Sc4IrAg3 (R-3m) was studied in DFT-PBEsol, where its density of states within about 0.4 eV of the Fermi energy equals 0.776 states/eV per atom.
Within r2SCAN+SOC, the (100) surface of Cs2GeCl5Br (I4mm) (14.7 Å film) (remark: doubtful: it includes the strain energy of another functional's geometry) is found to have a surface energy γ of 0.1 J/m2.
Within DFT-HSE06, a substitutional phosphorus impurity at the carbon site (site 1 of 3) in CHfNZr (P3m1) (with 16.7% phosphorus) is found to have a density of states within about 0.4 eV of the Fermi energy of 0.201 states/eV per atom.
BiGa$_{2}$Sr$_{5}$ (I4/mcm) was studied in DFT-HSE06, where its ΔE$_{f}$ equals -0.5 eV atom⁻¹.
Within DFT-PBEsol, a substitutional gallium impurity at the indium site in InNb$_{3}$ (P4/mmm) (1 out of 8) is found to have a density of states within about 0.4 eV of the Fermi energy of 0.659 states/eV per atom.
Within DFT-HSE06, AlBCu$_{4}$Ga$_{2}$S$_{8}$ (C2) is found to have a ΔE$_{f}$ of -0.7 eV atom⁻¹.
the (010) CaRb$_{2}$Se$_{4}$Sn$_{2}$ surface (C2/m) (film 8.3 angstroms in thickness) was studied in HSE12s, where its EA equals 2.8 eV.
Cs5Na3Te8 (Cm) was studied in SG4, where its ΔE$_{f}$ equals -0.7 eV atom⁻¹.
Within SevenNet-0 (machine-learned potential), ordered BeIn$_{2}$Si$_{0.5}$Ge$_{0.5}$N$_{4}$ (Amm2) is found to have a G$_{VRH}$ of 68.98 GPa, a Young's modulus (Voigt–Reuss–Hill average) of 179.3 GPa, a highest phonon frequency at q = 0 for the cell used in the calculation of 685.8 cm-1, a mixing enthalpy with respect to I-42m BeIn$_{2}$SiN$_{4}$ and I-42m BeIn$_{2}$GeN$_{4}$ of 2.565 meV per atom, a ν$_{H}$ of 0.300 and a longitudinal wave velocity of the polycrystalline aggregate of 6.439 km s⁻¹.
A (10-11) film of Mo2O3 (about 10 Å thick) was studied in BEEF-vdW, where its density of states within about 0.2 eV of the Fermi energy equals 0.356 states/eV per atom.
Within DFT-PBEsol, the (010) surface of Fe6PdNi5 (Cmmm) (15.9 Å film) is found to have a net magnetic moment μ of 1.7 Bohr magnetons per atom.
Within DFT-PBEsol, O$_{4}$SbTa (Cmc2$_{1}$) is found to have a ΔE$_{f}$ of -2.3 eV atom⁻¹.
A neutral magnesium antisite on the copper site (site 1 of 2) in AlCu$_{6}$Mg (P-6m2) (cell size N$_{atoms}$ = 24) was studied in DFT-r2SCAN, where its avg. 1NN radial relaxation around the defect (+ outward, − inward) equals 0.054 Å and its largest displacement magnitude among host-lattice atoms equals 0.103 Å.
Within rMS-RPBEl, OsRu$_{3}$Ta$_{4}$ (C2) is found to have a density of states within about 0.4 eV of the Fermi energy of 0.674 states/eV per atom.
Within DFT-PBEsol, the (110) CdO$_{3}$Zn$_{2}$ surface (I4/mmm) (film 4.5 angstroms in thickness) is found to have a valence band maximum below the vacuum level of 5.1 eV.
A substitutional zinc impurity at the copper site (site 2 of 2) in CuSr (P6$_{3}$/mmc) (1 out of 16) was studied in r2SCAN+rVV10, where its ΔE$_{sub}$ equals -0.3 eV.
S substituting for F in LiBiF4 (I41/a) (1 in 16) was studied in LMBJ, where its cell spin magnetic moment equals 1 Bohr magnetons and its max. atomic spin moment m$_{s}$ equals 0.721 Bohr magnetons.
Ba$_{4}$NiO$_{6}$ (R-3c) was studied in DFT-HSE06, where its calculated widest gap in the density of states around E$_{F}$ equals 2.573 eV and its calculated energy gap between occupied and unoccupied states equals 2.573 eV.
A substitutional hafnium impurity at the scandium site (next to 4 Cu, 7 Ga and 4 Sc) in Cu$_{2}$Ga$_{3}$Sc$_{3}$ (Cmcm) (1 out of 18) was studied in r2SCAN+SOC, where its density of states within about 0.4 eV of the Fermi energy equals 0.560 states/eV per atom.
Within DFT-r2SCAN, the (100) AsCaFRu surface (P4/nmm) (film 4.0 angstroms in thickness) is found to have a calculated band gap of 0.3 eV.
Within DFT-HSE06, Cr substituting for Fe in FePd5Au2 (I4/mmm) (1 in 4) (remark: doubtful: it includes the strain energy of another functional's geometry) is found to have a ΔE$_{sub}$ of -0.5 eV.
Within DFT (LDA), GaIn$_{2}$Sb$_{3}$ (C2/m) is found to have a density of states within about 0.4 eV of the Fermi energy of 0.384 states/eV per atom.
C$_{2}$Ga$_{2}$Nb$_{3}$V (P3m1) was studied in DFT-r2SCAN, where its average volume per atom equals 14 Å³ per atom.
KRbReBr6 (F-43m) was studied in DFT-r2SCAN (remark: not the ground state), where its directional harmonic mean hole mass ⟨1/m$_{h}$*⟩⁻¹ equals 1.859 mₑ, its G$_{VRH}$ equals 7.79 GPa, its Young's modulus (Voigt–Reuss–Hill average) equals 19.88 GPa, its highest phonon frequency at q = 0 for the cell used in the calculation equals 214.4 cm-1, its max. atomic spin moment m$_{s}$ equals 2.298 Bohr magnetons and its ν$_{H}$ equals 0.275.